First-principles data

## antiferroelectric PZO
optB86b-vdW results
remark: doubtful: it includes the strain energy of another functional's geometry
formation energy: -2.7 eV per atom

## ordered K2.5Li0.5Sb (R-3m), Cd atom occupying a Li lattice site (Cd_Li), substitution level 1/4
HSE06 hybrid DFT results
remark: doubtful
net spin moment of the cell: 1 μB

## MgZn2N2 (magnesium zinc nitride) (P-3m1), (11-20) surface, slab thickness = 8.3 Å
r2SCAN meta-GGA results
surface energy: 1.8 J/m²

## intermetallic Re4Al11 (P-1), Ge atom occupying an Al lattice site (Ge_Al) (site 2 of 6), 4.55% Ge doping
BEEF-vdW results
density of states within about 0.4 eV of the Fermi level: 0.203 states/eV per atom

## BaSn2O3 (barium tin oxide) (Pca21), neutral O vacancy (V_O) (site 2 of 3), 24-atom supercell
DFT (PBEsol) results
mean outward shift of the defect site's first shell of neighbours: -0.059 Å
largest shift of a host atom: 0.393 Å

## BaMgCu2 (P63/mmc)
r2SCAN meta-GGA results
volume: 25 Å³ per atom

## Co2AgCu (R-3m), (11-20) surface, 7.7 Å film
DFT (PBEsol) results
magnetic moment: 0.8 μB per atom

## Y4CN (Imma), (110) surface, slab thickness = 7.5 Å
HSE06 hybrid DFT results
work function: 2.4 eV

## TiSi4C5 (I-4)
HSE06 hybrid DFT results
theoretical widest gap near the Fermi level: 2.707 eV
theoretical gap between filled and empty levels: 2.707 eV

## Mg6S5Se (C2/m)
DFT (PBEsol) results
lowest optical phonon at the zone centre (negative if imaginary): 127.7 cm⁻¹

## intermetallic FeCoPt (I4mm), (110) surface, slab thickness = 3.8 Å
HSEsol results
theoretical band gap: 0.0 eV

## Sc6CuTeSe (P-6)
HISS results
theoretical band gap: 0.0 eV

## CaNi3Si2 (calcium nickel silicide) (P6/mmm), Sr atom occupying a Ca lattice site (Sr_Ca), substitution level 1/6
r2SCAN meta-GGA results
density of states within about 0.4 eV of the Fermi level: 0.527 states/eV per atom

## HCdOF (Pmn21)
SevenNet-l3i5 (machine-learned potential) results
volume: 12 Å³ per atom

## intermetallic Ba2Sr6Ca (C2/m), (100) surface, slab thickness = 12.6 Å
r2SCAN meta-GGA results
theoretical band gap: 0.0 eV

## AlSiP3 (Pnma), (001) surface, slab thickness = 12.1 Å
r2SCAN meta-GGA results
surface energy: 0.8 J/m²